## F-43m GaAs with [Sn_As] = 1.4×10²¹ cm⁻³ (6.25% of As sites), periodic charge-neutral doping, pristine r2SCAN lattice constants, SOC not included
TASK on r²SCAN geometries results
remark: not checked against measurements
VBM position above E_F: 0.291 eV
ε_c − ε_F: 1.610 eV

## F-43m ZnSe with [Na_Zn] = 1.4×10²¹ cm⁻³ (6.25% of Zn sites), periodic charge-neutral doping, pristine r2SCAN lattice constants, SOC not included
LAK on r²SCAN geometries results
remark: not checked against measurements
VBM position above E_F in the charged, jellium-compensated undoped cell with the same hole count: 0.219 eV